First-principles data

- gruzdevite (Cu$_6$Hg$_3$Sb$_4$S$_{12}$): harmonic phonons in HSE06 (as a correction to r2SCAN's) average Cu force constant calculated with the HSE06 hybrid functional 52 N/m, per-axis RMS thermal displacement of Cu atoms at 298 K from HSE06 0.141 Å